DFT results

transition-state theory on RPBE//r2SCAN+rVV10 gives the reaction SiHCl* → SiH* + Cl* (decomposition of an adsorbed fragment; the group's Cl moves to a surface Si atom that is two bonds from its site) bridging the two atoms of one dimer (Si and Si) on otherwise clean Si(001)-2×1 (2.36 nm² cell) (remark: r2SCAN+rVV10 missed its lab check on barriers) a decadic logarithm of the kinetic constant for passing over the barrier, k in s⁻¹, at 400 °C of 6.5, a decadic logarithm of the kinetic constant for passing over the barrier, k in s⁻¹, at 600 °C of 7.8, a decadic logarithm of the kinetic constant for passing over the barrier, k in s⁻¹, at 800 °C of 8.7 and a decadic logarithm of the kinetic constant for passing over the barrier, k in s⁻¹, at 1000 °C of 9.3.